Simulation summary

hexagonal Co3Au3Sn2 in P-6m2, +1.5% isotropic strain within the (0001) plane by DFT (PBEsol) => average DOS within approximately ±0.2 eV of the Fermi level 1.092 states/eV per atom, degree of spin polarisation around EF -58.28 %, largest single-site spin moment (m_max) 1.128 Bohr magnetons, energy relative to the unstrained structure 2.821 meV atom⁻¹, average in-plane stress (σxx + σyy)/2 (tensile > 0) 1.980 GPa
orthorhombic SnAl2 in Immm, using the GaAl2 cell parameters by DFT (PBE) => average DOS within approximately ±0.2 eV of the Fermi level 0.417 states/eV per atom, ⟨vF⟩ 14.25 10⁵ m/s